First-principles data

According to r2SCAN-L, trigonal OSn2Ti6 (P-3m1) has a density of states within about 0.4 eV of the Fermi level of 0.991 states/eV per atom.

According to PBEsol, trigonal Cu2In3Y3 (P31m) has a density of states within about 0.4 eV of the Fermi level of 0.648 states/eV per atom.

At the PBEsol level, a Hg-for-Al substitution (Hg_Al) in cubic Al3Ti (site fraction 1/24) shows a density of states within about 0.4 eV of the Fermi level of 0.548 states/eV per atom.

At the r2SCAN+rVV10 level, tetragonal Ca3In12Sn (P4/mmm) shows a density of states within about 0.4 eV of the Fermi level of 0.446 states/eV per atom.

At the HSEsol level, an O-for-N substitution (O_N) (site 1 of 5) in monoclinic ordered Hf0.75Ti0.25N (C2/m) (site fraction 1/24) shows a density of states within about 0.4 eV of the Fermi level of 0.301 states/eV per atom.

At the PBEsol level, neutral Ta on the Nb site (Ta_Nb) (site 1 of 2) in trigonal C3Nb2Ta4 (P3m1) (calculated in a cell of 36 atoms) shows a density of states within about 0.4 eV of the Fermi level of 0.333 states/eV per atom.

According to optPBE-vdW, a neutral Mg monovacancy (V_Mg) in tetragonal BaCa6Mg2 (P4/mmm) (calculated in a cell of 36 atoms) has a density of states within about 0.4 eV of the Fermi level of 1.272 states/eV per atom.

At the PBEsol level, monoclinic Pd16ScZr (C2/m) shows a density of states within about 0.4 eV of the Fermi level of 0.948 states/eV per atom and an energy of mixing from ScPd8 and ZrPd8 in the I4/mmm structure of -0.078 meV/atom.

According to LDA, tetragonal Fe4Ni7Pt3 (P4/mmm) has a density of states within about 0.4 eV of the Fermi level of 1.255 states/eV per atom, a spin polarisation near the Fermi level of -32.17 % and a largest spin moment on one atom of 2.575 μB.

According to r2SCAN, Sn2Si3C2Ge3 (I-4m2) (remark: doubtful: the average over energy may be far from the value at the Fermi level itself, and can even change the other way) has a density of states within about 0.4 eV of the Fermi level of 0.093 states/eV per atom.

At the r2SCAN+SOC level, an As-for-Al substitution (As_Al) in trigonal AlCo2Si2 (P-3m1) (site fraction 1/6) shows a density of states within about 0.4 eV of the Fermi level of 0.255 states/eV per atom.

At the PBEsol level, neutral Ni on the Y site (Ni_Y) in tetragonal Al4Ir3NiY2 (P-4m2) (calculated in a cell of 30 atoms) (remark: doubtful: it relaxed to a cell whose proportions differ from the given one's by over 8%) shows a density of states within about 0.4 eV of the Fermi level of 0.521 states/eV per atom.